With HSE06 on r²SCAN geometries, we obtain for BAs (space group F-43m) (compression ∥ [111], all other σ_ij = 0) (remark: not checked against measurements) an estimated ideal compressive strength σ_c (stress at the r2SCAN peak strain) of 98.5 GPa.